Computed values

r2SCAN+rVV10 predicts that a Br atom occupying a Te lattice site (7-fold site) in Sc7Si2Te2 in Imm2 (1 in 6) has a density of states within about 0.4 eV of the Fermi energy of 0.878 states/eV per atom.
DD-r2SCANH gives a neutral Th vacancy in ThTa2O7 in P-1 (40-atom cell) a computed HOMO-LUMO gap of 2.423 eV, a net spin magnetization integrated over the cell of 2 μB and a maximum spin magnetic moment on a single atom of 0.745 μB.
optB88-vdW predicts that the (110) surface of Au4Ca5Ge in P4/mmm (10.0 Å film) has a work function φ of 3.25 eV.
HSEsol gives a Re atom occupying a Ta lattice site in Li7O6Ta in R3 (1 in 4) a computed largest energy gap near the Fermi level of 2.187 eV, a computed HOMO-LUMO gap of 1.679 eV, a net spin magnetization integrated over the cell of 2 μB and a maximum spin magnetic moment on a single atom of 1.109 μB.
HSE gives OSiTi3 in Cmcm (remark: doubtful: it includes the strain energy of another functional's geometry) an enthalpy of formation of -1.56 eV per atom.
HISS predicts that Co2Ge2PdPt in P4mm has a density of states within about 0.4 eV of the Fermi energy of 0.220 states/eV per atom, a spin polarisation near the Fermi level of -9.77 % and a maximum spin magnetic moment on a single atom of 1.594 μB.
GGA-PBEsol predicts that BP2Ti6 in P-62m has a wavenumber of the lowest-lying optical phonon at the Brillouin zone centre (negative if imaginary) of 214.0 cm^-1.
r2SCAN+D3(BJ) gives the (010) surface of MgS4Zn3 in Cm (3.8 Å film) (remark: doubtful: it includes the strain energy of another functional's geometry) a γ_surf of 0.56 J m⁻².
r²SCAN gives a Zr atom occupying a Sr lattice site in double perovskite AlNbO6Sr2 (1 in 8) a computed largest energy gap near the Fermi level of 2.620 eV and a computed HOMO-LUMO gap of 0.743 eV.
HSEsol gives the (11-20) surface of KClF2 in R-3m (13.0 Å film) an ionization potential of 7.52 eV.
SOGGA gives the (010) surface of Co5Ga6Ni in Cmmm (12.0 Å film) a density of states within about 0.2 eV of the Fermi energy of 0.564 states/eV per atom and a maximum spin magnetic moment on a single atom of 0.001 μB.
r²SCAN predicts that Al3Pd2Sc3Si in P31m has a unit-cell parameter a of 7.100 Å and a c lattice constant of 3.614 Å.
TM predicts that Ge2O8TaY in I-4m2 has a median optical transition energy of 8.356 eV.
GW (G₀W₀@r2SCAN) gives a Ge atom occupying an O lattice site (next to 6 Ba) in Ba3O5Si in I4/mcm (1 in 20) (remark: doubtful) a computed largest energy gap near the Fermi level of 1.533 eV and a computed HOMO-LUMO gap of 1.533 eV.
r2SCAN+rVV10 gives Br6CrLiRb2 in P-3m1 a volume of 28.9 Å³ per atom.
DD-RSH-CAM predicts that Al4As3GaP2 in Cm has a computed largest energy gap near the Fermi level of 2.231 eV and a computed HOMO-LUMO gap of 2.231 eV.
GGA-PBEsol gives a neutral vacant Mg site (site 2 of 2) in Mg2Si2Y in P4/mmm (30-atom cell) a density of states within about 0.4 eV of the Fermi energy of 0.330 states/eV per atom.
GAM predicts that a Mo atom occupying an Au lattice site in δ-AuSn in P63/mmc (1 in 16) (remark: doubtful: it includes the strain energy of another functional's geometry) has an energy of substitution of 2.08 eV.
GGA-PBEsol gives a neutral Mn vacancy in MnAl5 in P-62m (36-atom cell) a net spin magnetization integrated over the cell of 1.037 μB and a maximum spin magnetic moment on a single atom of 0.975 μB.
DFT-LDA gives GeLa3S2 in Immm a volume of 25.9 Å³ per atom.
HISS gives AsBiTe4Tl2 in P2/m a computed largest energy gap near the Fermi level of 0.500 eV and a computed HOMO-LUMO gap of 0.500 eV.
GGA-PBEsol gives a neutral vacant Ge site in Cu2GeS2Se2Zn in Fmm2 (32-atom cell, from the pure elements) an E_form of 2.52 eV.
rev-vdW-DF2 gives a sheet of Hf3Te8Ti in R-3m (2 layers) a cleavage energy E_cl of 0.34 J m⁻².
r2SCAN+SOC gives the (100) surface of BaPdSi3 in I4mm (8.7 Å film) a γ_surf of 0.79 J m⁻².